## Al1 Ca4 Ga1 Ir2 Rh2 (C2)
r²SCAN+D3(BJ)-ATM results
volume: 20.1 Å³ per atom

## F1 I2 La1 (P6$_{3}$/mmc), 2D slab, layer number N = 1
rev-vdW-DF2 results
ionization potential: 6.59 eV